Calculated properties

## HfZrO₄ (space group Pc, no. 7), Mg_Hf–Ga_Hf pair, an ordered alloy
HSE06 results
remark: some electrons of Ga_Hf–Mg_Hf(-5) may be the host's own; Ga_Hf–Mg_Hf(-5) may not be converged; the host may rearrange around Ga_Hf–Mg_Hf(-5)
spin magnetic moment in the -5 charge state: 0 μ_B

## AgCd₂AlTe₄ (space group I4̄2m, no. 121), F_Te, in the growth that favours it most
r²SCAN+rVV10 with HSE06 band edges results
formation energy (charge +1, Fermi level at VBM): 1.37 eV
formation energy (charge 0, Fermi level at VBM): 2.76 eV
formation energy (charge -1, Fermi level at VBM): 3.28 eV
formation energy (charge -2, Fermi level at VBM): 5.87 eV

## Sr3Cu2Ga4 (space group C2/m), (001) surface, ending in Ga over Sr
r²SCAN results
isotropic part of the surface stress tensor (positive for tension): 0.4 N/m

## La₂Pd₂In (100) surface (space group P4/mbm, no. 127), In termination above Pd
r²SCAN results
electron work function: 3.9 eV

## HgCd3S4 (space group P-43m), S vacancy, in the growth that favours it most
r²SCAN+rVV10 with HSE06 band edges results
formation energy (charge +2, Fermi level at VBM): 0.02 eV
formation energy (charge +1, Fermi level at VBM): 1.50 eV
formation energy (charge 0, Fermi level at VBM): 1.78 eV
formation energy (charge -1, Fermi level at VBM): 3.91 eV
formation energy (charge -2, Fermi level at VBM): 6.01 eV

## Ta₃B₄ (001) surface (space group Immm, no. 71), Ta termination above B
r²SCAN results
electron work function: 4.1 eV

## Rb₂NaCoF₆ (110) surface (space group Immm, no. 71), half a layer of Rb termination above F, from the bulk band edges
r²SCAN+U results
electron affinity: 3.5 eV

## ordered inverse spinel Zn₂TiO₄ (100) surface, half a layer of Zn termination above 2 O, from the bulk band edges
r²SCAN results
E_vac − E_VBM: 5.7 eV

## Rh₃ZnIn₃ (112̄0) surface (space group R3̄m, no. 166), RhZnIn termination above Rh₂In₂ and, on the other side, Rh₂In₂ termination above RhZnIn
r²SCAN results
average surface formation energy: 1.17 J/m^2
tensile surface stress averaged over both faces and all in-plane directions: 2.4 N/m

## CdZnTe₂ (101̄2) surface (space group P3m1, no. 156), half a layer of Te termination above Zn, from the bulk band edges
HSE06 results
E_vac − E_VBM: 6.1 eV

## InSe₃ (space group P1, no. 1), F_Se, site 1a at 0.56 0.9 0.86
HSE06 results
(1+/1-) transition level above the valence band: 0.69 eV
(1+/1-) transition level below the conduction band: 0.71 eV

## α-VO(TeO₃) (space group P2₁/c, no. 14), (001) facet, O termination above OTe, from the bulk band edges
r²SCAN+U results
E_vac − E_VBM: 5.7 eV